fluorinated m-HfO2(-111) with 18.3 F/nm², reaction Hf* + 4 F* + 2 CO(g) → Hf vacancy + HfF4(CO)2(g) at a top Hf atom (originally bonded to 6 F; already out on the surface, 6.3 Å from its lattice site), rebuilt surface, 1.31 nm² simulation cell
functional: RPBE//r2SCAN+rVV10
remark: not checked against measurements; the surface has many rebuilt forms, and lower ones may exist; the surface is metastable, as it has a lower form
overall reaction energy per atom removed: 0.75 eV

HfF4(100) slab, reaction Hf* + 4 F* + 3 Hdmae(g) → Hf vacancy + HfF(dmae)3(g) + 3 HF(g) (dmae = 2-dimethylaminoethoxide) at a top Hf atom (originally bonded to 6 F), 1.52 nm² surface cell
functional: r2SCAN+rVV10
remark: this method missed its lab check on which materials etch
overall reaction energy per atom removed: 3.48 eV

bulk GaF3 (R-3c), etch reaction GaF3(s) + 2 HBr(g) → GaFBr2(g) + 2 HF(g)
functional: RPBE//r2SCAN+rVV10
remark: only r2SCAN+rVV10 has a lab check's verdict
overall reaction energy per atom removed: 0.09 eV

(111) face of β-PbF2, reaction Pb* + 2 F* + HCl(g) → Pb vacancy + PbFCl(g) + HF(g) at a top Pb atom (originally bonded to 7 F), 1.35 nm² surface cell
functional: r2SCAN+rVV10
remark: this method missed its lab check on which materials etch; may include a rearrangement of the surface; the vacancy's form may be peculiar to r2SCAN+rVV10
overall reaction energy per atom removed: 2.45 eV

LiF(100) slab, reaction Li* + F* + N2H4(g) → Li vacancy + LiF(N2H4)(g) at a top Li atom (originally bonded to 5 F), 1.18 nm² surface cell
functional: RPBE//r2SCAN+rVV10
remark: not checked against measurements
overall reaction energy per atom removed: 2.39 eV

α-PdCl2(110), reaction Pd* + 2 Cl* + H2O(g) → Pd vacancy + PdCl(OH)(g) + HCl(g) at a top Pd atom (originally bonded to 4 Cl), 1.55 nm² cell
functional: r2SCAN+rVV10
remark: this method missed its lab check on which materials etch; another spin state is close in energy
overall reaction energy per atom removed: 6.08 eV

α-AlF3 (11-20) surface, reaction Al* + 3 F* + 2 Zn(C2H5)2(g) → Al vacancy + AlF(C2H5)2(g) + 2 ZnF(C2H5)(g) at a top Al atom (originally bonded to 5 F), 1.39 nm² surface cell
functional: HSE06-D3(BJ)//r2SCAN+rVV10
remark: r2SCAN+rVV10 missed its lab check on which materials etch
overall reaction energy per atom removed: 5.22 eV

crystalline La2O3 (P-3m1), etch reaction 1/2 La2O3(s) + 3 Htfac(g) → La(tfac)3(g) + 1.5 H2O(g) (tfac = trifluoroacetylacetonate)
functional: rev-vdW-DF2//r2SCAN+rVV10
remark: only r2SCAN+rVV10 has a lab check's verdict
overall reaction energy per atom removed: -0.47 eV

LaCl3(10-10) slab, reaction La* + 3 Cl* + dmpe(g) → La vacancy + LaCl3(dmpe)(g) (dmpe = 1,2-bis(dimethylphosphino)ethane) at a top La atom (originally bonded to 8 Cl), 1.96 nm² surface cell
functional: RPBE//r2SCAN+rVV10
remark: not checked against measurements
overall reaction energy per atom removed: 0.93 eV

bulk CuCl (F-43m), etch reaction CuCl(s) + Htfac(g) → Cu(tfac)(g) + HCl(g) (tfac = trifluoroacetylacetonate)
functional: rev-vdW-DF2//r2SCAN+rVV10
remark: only r2SCAN+rVV10 has a lab check's verdict
overall reaction energy per atom removed: 2.32 eV

surface-fluorinated β-Ga2O3(010), 11.6 F nm⁻², reaction Ga* + 3 F* + 2 CF3COOH(g) → Ga vacancy + GaF(CF3COO)2(g) + 2 HF(g) at a top Ga atom (originally bonded to 3 F and 2 O), 1.37 nm² surface cell
functional: ωB97M-V//r2SCAN+rVV10
remark: r2SCAN+rVV10 missed its lab check on which materials etch; the surface is metastable, as it has a lower form
overall reaction energy per atom removed: 4.53 eV

crystalline MgF2 (P42/mnm), etch reaction MgF2(s) + CH3SH(g) → MgF(SCH3)(g) + HF(g)
functional: HSE06-D3(BJ)//r2SCAN+rVV10
remark: only r2SCAN+rVV10 has a lab check's verdict
overall reaction energy per atom removed: 4.83 eV

β-ZrF4(100) carrying one extra ZrF4 formula unit, reaction Zr* + 4 F* + NMe3(g) → ZrF4(NMe3)(g) at the added Zr atom (originally bonded to 6 F), 1.54 nm² surface cell
functional: rev-vdW-DF2//r2SCAN+rVV10
remark: not checked against measurements
overall reaction energy per atom removed: 0.28 eV

F-terminated α-Al2O3(0001) (10.2 F/nm²), reaction Al* + 3 F* + N2H4(g) → Al vacancy + AlF3(N2H4)(g) at a top Al atom (originally bonded to 3 F and 3 O), rebuilt surface, 1.37 nm² simulation cell
functional: rev-vdW-DF2//r2SCAN+rVV10
remark: not checked against measurements; the surface has many rebuilt forms, and lower ones may exist
overall reaction energy per atom removed: 2.36 eV

Ni bulk (Fm-3m), etch reaction Ni(s) + 2 HCl(g) + pyridine(g) → NiCl2(py)(g) + H2(g) (py = pyridine)
functional: rev-vdW-DF2//r2SCAN+rVV10
remark: only r2SCAN+rVV10 has a lab check's verdict
overall reaction energy per atom removed: 0.23 eV

HfO2(-111) (monoclinic, chlorinated surface, 9.2 Cl/nm²), reaction Hf* + 4 Cl* + 3 NH3(g) → Hf vacancy + HfCl(NH2)3(g) + 3 HCl(g) at a top Hf atom (originally bonded to 4 O and 3 Cl), 1.31 nm² surface cell
functional: r2SCAN+rVV10
remark: this method missed its lab check on which materials etch; includes the strain of a crowded layer; may include a rearrangement of the surface
overall reaction energy per atom removed: 4.51 eV

crystalline BaF2 (Fm-3m), etch reaction BaF2(s) + 2 CH4(g) → Ba(CH3)2(g) + 2 HF(g)
functional: HSE06-D3(BJ)//r2SCAN+rVV10
remark: only r2SCAN+rVV10 has a lab check's verdict
overall reaction energy per atom removed: 9.60 eV

SrF2(111), reaction Sr* + 2 F* + NH3(g) → Sr vacancy + SrF(NH2)(g) + HF(g) at a top Sr atom (originally bonded to 7 F), 1.29 nm² cell
functional: HSE06-D3(BJ)//r2SCAN+rVV10
remark: r2SCAN+rVV10 missed its lab check on which materials etch
overall reaction energy per atom removed: 8.27 eV

HfF4(-111) slab, reaction Hf* + 4 F* + Hhfac(g) → Hf vacancy + HfF3(hfac)(g) + HF(g) at a top Hf atom (originally bonded to 6 F), 1.78 nm² surface cell
functional: ωB97M-V//r2SCAN+rVV10
remark: r2SCAN+rVV10 missed its lab check on which materials etch
overall reaction energy per atom removed: 2.77 eV

LaF3(0001) slab, reaction La* + 3 F* + NH3(g) → La vacancy + LaF2(NH2)(g) + HF(g) at a top La atom (originally bonded to 9 F), 1.33 nm² surface cell
functional: r2SCAN+rVV10
remark: this method missed its lab check on which materials etch
overall reaction energy per atom removed: 7.87 eV

bulk MgCl2 (R-3m), etch reaction MgCl2(s) + 2 Hdmae(g) → Mg(dmae)2(g) + 2 HCl(g) (dmae = 2-dimethylaminoethoxide)
functional: ωB97M-V//r2SCAN+rVV10
remark: only r2SCAN+rVV10 has a lab check's verdict
overall reaction energy per atom removed: 3.00 eV

fluorinated MgO(111), with 13.1 F per nm², reaction Mg* + 2 F* + Al(CH3)3(g) → Mg vacancy + MgF(CH3)(g) + AlF(CH3)2(g) at a top Mg atom (originally bonded to 3 O and 3 F), 1.22 nm² surface cell
functional: HSE06-D3(BJ)//r2SCAN+rVV10
remark: r2SCAN+rVV10 missed its lab check on which materials etch
overall reaction energy per atom removed: 7.00 eV

ScF3(100) at its sixfold site, reaction Sc* + 3 F* + 3 HBr(g) → Sc vacancy + ScBr3(g) + 3 HF(g) at a top Sc atom (originally bonded to 6 F), 1.62 nm² cell
functional: ωB97M-V//r2SCAN+rVV10
remark: r2SCAN+rVV10 missed its lab check on which materials etch; includes a rearrangement of the surface; the vacancy's form may be peculiar to r2SCAN+rVV10
overall reaction energy per atom removed: 4.94 eV

MnCl2(10-14) slab, reaction Mn* + 2 Cl* + 2 HNMe2(g) → Mn vacancy + Mn(NMe2)2(g) + 2 HCl(g) at a top Mn atom (originally bonded to 5 Cl), 1.58 nm² surface cell
functional: r2SCAN+rVV10
remark: this method missed its lab check on which materials etch
overall reaction energy per atom removed: 5.54 eV